First-principles data

CaSc2Ir3 [P4/mmm]; PET-OMat-S (machine-learned potential); minimum optical phonon frequency ω_min at the Γ point (imaginary modes negative) 73.02 1/cm
MoRh2Al3 [P4/mmm]; PBEsol; minimum optical phonon frequency ω_min at the Γ point (imaginary modes negative) 118.2 1/cm
BaPO3 [Fm-3m]; vdW-DF2; minimum optical phonon frequency ω_min at the Γ point (imaginary modes negative) -502.8 1/cm
Ru5GeSi4 [P4/mmm]; PET-MAD-S 1.6 (machine-learned potential); minimum optical phonon frequency ω_min at the Γ point (imaginary modes negative) 67.77 1/cm
InAl6N7 [R3m]; PBEsol; minimum optical phonon frequency ω_min at the Γ point (imaginary modes negative) 65.94 1/cm; relative permittivity ε_r (electronic contribution, averaged over directions) 5.112; direction-averaged n(0) 2.261
Pd5SiAs [P4/mmm]; HSE06; minimum optical phonon frequency ω_min at the Γ point (imaginary modes negative) 66.08 1/cm
In2Al4N3Sb3 [P3m1]; MACE-MPA-0 (machine-learned potential) (remark: doubtful: it relaxed to a cell whose proportions differ from the given one's by over 8%); minimum optical phonon frequency ω_min at the Γ point (imaginary modes negative) 28.15 1/cm
BiNbO4 [P2/c], on the lattice of InNbO4; HSE12s+SOC; minimum optical phonon frequency ω_min at the Γ point (imaginary modes negative) 86.84 1/cm
TeAsCl [P3m1]; rVV10; minimum optical phonon frequency ω_min at the Γ point (imaginary modes negative) 95.25 1/cm
In3GaSe4 [R3m], +0.8% uniaxial strain along [11-20]; r2SCAN+D3(BJ); minimum optical phonon frequency ω_min at the Γ point (imaginary modes negative) 17.11 1/cm
Ca6Bi3IBr2 [C2/m]; SevenNet-l3i5 (machine-learned potential); minimum optical phonon frequency ω_min at the Γ point (imaginary modes negative) -25.48 1/cm
Cs2K2ZnAs2 [R-3m], on the lattice of Cs2K2ZnSb2; PBEsol; minimum optical phonon frequency ω_min at the Γ point (imaginary modes negative) 32.95 1/cm